Simulation summary

## 4H-silicon carbide, N at the C position, 4H, hex. C site, net charge +1, 1E+20 defects/cc, 300 K, relaxation-time approx., excl. free-carrier scattering
PBEsol (partly with r2SCAN force constants) + T-matrix and Boltzmann transport results
remark: the same calculation in r2SCAN missed its lab check on dopants that give free carriers; the defect's scattering is probably a little low
phonon frequency (below which 50% of the heat is carried): 4.7 THz
phonon mean free path (below which 50% of the heat is carried): 1000 nm